First-principles data

| Formula | Symmetry | System | Method | Result |
|---|---|---|---|---|
| chalcopyrite copper aluminum ditelluride | - | Hf on the Al site, 25% Hf substitution | PBEsol+SOC | total spin magnetic moment of the cell 0.909 Bohr magnetons; maximum local spin moment 0.481 Bohr magnetons; maximum on-site orbital magnetic moment (absolute value) 0.146 Bohr magnetons |
| YBiO2F2 | P-4m2 | neutral Bi monovacancy, 24-atom simulation cell | PBEsol | total spin magnetic moment of the cell 1 Bohr magnetons; maximum local spin moment 0.077 Bohr magnetons |
| ScCr2AlS6 | R3 | neutral Cr vacancy (site 2 of 2), 30-atom cell | TM | total spin magnetic moment of the cell 12 Bohr magnetons; maximum local spin moment 2.875 Bohr magnetons |
| cesium peroxide | Cmce | P on the O site, 1 out of 16 | r²SCAN+rVV10 | total spin magnetic moment of the cell 1 Bohr magnetons; maximum local spin moment 0.168 Bohr magnetons |